Simulation summary

Fe_C in 3C-silicon carbide (defect charge +1, 1 unpaired spin, Fe shifted off its lattice site, akin to an interstitial-vacancy complex) was studied in HSE06 (partly with r2SCAN force constants) + T-matrix (remark: not checked against measurements; the defect's scattering is probably a little low; a weak resonance can come from the cell's size; leaves out scattering by the defect's spin or reorientation; from a small supercell, whose images affect the defect strongly), where its phonon-scattering resonance frequency f_res equals 3.8 THz.